DFT results

Q: What does r²SCAN give for orthorhombic AuPt2Ni2Sc in Imm2, orthorhombic (+2.4% biaxial strain in the (001) plane, other dimensions held)?
A: The nearest-neighbor distance averaged over all atoms is 2.622 angstrom, the shortest bond length from Sc to its first coordination sphere is 2.910 angstrom and the maximum distance from Sc to its first-shell neighbors is 3.178 angstrom.

Task: estimate the GGA-PBEsol result for orthorhombic AgCs3Ge4 in Pmmn, orthorhombic.
Answer: hole effective mass (harmonic mean over directions) 0.391 m₀, isotropic shear modulus μ (Hill approximation) 8.79 GPa, Hill-averaged Young's modulus 22.63 GPa, ν_H 0.287 and v_L (polycrystal) 2.511 km/s

Task: estimate the r²SCAN result for monoclinic TaEuSe4 in C2/c, monoclinic.
Answer: D(E) averaged from about 0.4 eV below to about 0.4 eV above E_F 0.691 states/eV per atom, spin polarisation of the electronic states near the Fermi level 66.99 % and maximum spin magnetic moment on a single atom 6.282 μB

Q: What does GGA-PBEsol give for triclinic Al4Si2SeS in P1, triclinic?
A: The energy relative to the ordered I-4 structure is 40.30 meV/atom.

Task: estimate the PBEsol+D3(BJ) result for LiCaH3 in Pm-3m.
Answer: electron effective mass m* 0.46 m₀

Task: estimate the GGA-PBEsol result for orthorhombic Ga2Ca2O5 in Ima2, orthorhombic (+2% biaxial strain in the (001) plane).
Answer: E_strain 7.706 meV/atom and mean in-plane stress (negative in compression) 5.225 GPa

Q: What does SevenNet-l3i5 (machine-learned potential) give for tetragonal RhThAs in P-42m, tetragonal?
A: The ΔE_f is -0.75 eV per atom.

Task: estimate the r²SCAN result for cubic AlSc3O in Pm-3m, cubic (+3% biaxial strain in the (111) plane, other dimensions held).
Answer: nearest-neighbor distance averaged over all atoms 2.413 angstrom, shortest bond length from O to its first coordination sphere 2.234 angstrom and maximum distance from O to its first-shell neighbors 2.234 angstrom

Q: What does evGW@r²SCAN give for monoclinic AlScLa2O6 in C2/m, monoclinic?
A: The computed minimum direct energy gap is 6.605 eV.

Q: What does PET-OMat-S (machine-learned potential) give for Heusler SnCo2Zr in Fm-3m, cubic?
A: The ΔE_f is -0.40 eV per atom.

Q: What does HSEsol give for A15 IrTi3 (-1% uniaxial strain along [001])?
A: The computed band gap is 0.00 eV.
Experimentally, unstrained IrTi3 (A15, Pm-3n) has a band gap of 0 eV (a metal, no gap).

Q: What does rVV10 give for monoclinic C10H6Ga2F4N4 in C2/m, monoclinic (remark: doubtful)?
A: The electron effective mass m* is 2.35 m₀.

Q: What does HSE give for Sn7S2Se2Te3 in R-3m (+2.4% biaxial strain in the (0001) plane)?
A: The computed band gap is 0.00 eV.

Q: What does r²SCAN give for ZrTi3Co2Ni2Ge4 in Pm (at 3 GPa)?
A: The maximum distance from Ge to its first-shell neighbors is 2.742 angstrom and the change in cell volume is -1.688 %.

Q: What does HSE give for Sr2CuGaO3S in P4/nmm (+5.4% shear strain between [001] and [110])?
A: The nearest-neighbor distance averaged over all atoms is 2.174 angstrom, the shortest bond length from O to its first coordination sphere is 1.872 angstrom and the maximum distance from O to its first-shell neighbors is 1.976 angstrom.

Task: estimate the GGA-PBEsol result for orthorhombic HgMn2S2Te in Imm2, orthorhombic (remark: not the ground state).
Answer: isotropic shear modulus μ (Hill approximation) 13.68 GPa, Hill-averaged Young's modulus 37.61 GPa, maximum spin magnetic moment on a single atom 4.244 μB, ν_H 0.375, v_L (polycrystal) 3.498 km/s and transverse sound velocity v_t of the polycrystalline aggregate 1.566 km/s

Task: estimate the r²SCAN result for orthorhombic AlNi6Co5 in Immm, orthorhombic.
Answer: computed band gap 0.00 eV

Task: estimate the GGA-PBEsol result for rhombohedral CdSiO3 in R-3, rhombohedral (on the lattice of ZnSiO3).
Answer: incompressibility 328 GPa

Task: estimate the HSE result for trigonal Ta2Na2Se3S in P3m1, trigonal (+2% biaxial strain in the (0001) plane).
Answer: computed minimum direct energy gap 1.269 eV, hole effective mass (harmonic mean over directions) 0.598 m₀, E_strain 8.406 meV/atom and mean in-plane stress (negative in compression) 3.530 GPa

Task: estimate the TPSSh result for Hf4ZrS6Se4 in P3m1 (at 2 GPa).
Answer: computed minimum direct energy gap 1.865 eV

Task: estimate the MACE-MPA-0 (machine-learned potential) result for CeMgPO in R-3m.
Answer: minimum optical phonon frequency ω_min at the Γ point (imaginary modes negative) 86.62 cm⁻¹

Q: What does SevenNet-l3i5 (machine-learned potential) give for ScHfNi4Al2 in P-6m2?
A: The incompressibility is 150 GPa.

Q: What does OFR2 give for rhombohedral Ta5C4N in R-3m, rhombohedral?
A: The D(E) averaged from about 0.2 eV below to about 0.2 eV above E_F is 0.312 states/eV per atom.

Q: What does r²SCAN+D3(BJ)-ATM+SOC give for Sc5SiTe4 in I4/m (+3% biaxial strain in the (001) plane)?
A: The D(E) averaged from about 0.2 eV below to about 0.2 eV above E_F is 0.610 states/eV per atom.